Al(110) surface carrying 2.2 adsorbed iodine atoms per nm², with no termination before adsorption, reaction I(g) → I(surface), surface area of 0.90 nm² per cell; rev-vdW-DF2//r2SCAN+rVV10 (remark: r2SCAN+rVV10 missed its lab check); mean reaction energy (from zero up to this coverage): -2.73 eV
initially clean wurtzite ZnO(10$\bar{1}$0) surface after adsorption of 11.9 H atoms per nm², reaction H(g) → H(surface), surface area of 1.34 nm² per cell; HSE06//r2SCAN+rVV10 (remark: not checked against measurements); mean reaction energy (from zero up to this coverage): -2.54 eV
hydroxylated monoclinic HfO2(-111), with 2.3 terminal OH and 2.3 bridging OH per nm², after replacing 0.8 OH per nm² by Cl, reaction OH(surface) + HCl(g) → Cl(surface) + H2O(g), 1.31 nm² cell; RPBE//r2SCAN+rVV10 (remark: not checked against measurements); mean reaction energy (from zero up to this coverage): -0.24 eV
Cu(110) surface carrying 1.4 adsorbed sulfur atoms per nm², with no termination before adsorption, reaction H2S(g) → S(surface) + H2(g), surface area of 0.72 nm² per cell; r2SCAN+rVV10 (remark: this method missed its lab check); mean reaction energy (from zero up to this coverage): -1.96 eV
α-quartz SiO$_{2}$(0001), geminal silanol coverage 9.7 nm⁻², after F replacement of 0.7 nm⁻² OH, reaction OH(surface) + HF(g) → F(surface) + H2O(g), surface area of 1.44 nm² per cell; RPBE//r2SCAN+rVV10 (remark: not checked against measurements); mean reaction energy (from zero up to this coverage): -0.20 eV
F-exchanged Si(100)-(2×1):Cl (one Cl per dimer atom) with 1.7 Cl per nm² converted to F, reaction Cl(surface) + 1/2 F2(g) → F(surface) + 1/2 Cl2(g), surface area of 1.18 nm² per cell; r2SCAN+rVV10 (remark: this method missed its lab check on metals); mean reaction energy (from zero up to this coverage): -2.03 eV
clean AlN(10$\bar{1}$0) surface after uptake of 19.4 H atoms/nm², reaction H(g) → H(surface), surface area of 0.93 nm² per cell; HSE06//r2SCAN+rVV10 (remark: not checked against measurements; a rebuilt layer, which a real surface needn't reach); mean reaction energy (from zero up to this coverage): -2.67 eV
initially bare Ir(111), after adsorbing 5.2 I per nm², reaction I(g) → I(surface), 0.76 nm² cell; RPBE//r2SCAN+rVV10 (remark: r2SCAN+rVV10 missed its lab check); mean reaction energy (from zero up to this coverage): -2.15 eV